DFT results

- ordered PbTe0.75Se0.25 [P-43m, #215]: r²SCAN+D3(BJ) (remark: doubtful: it includes the strain energy of another functional's geometry) heat of formation -0.25 eV/atom
- ordered Mg0.5Zn0.5O [R3m, #160]: PBE+D3(BJ) heat of formation -2.10 eV/atom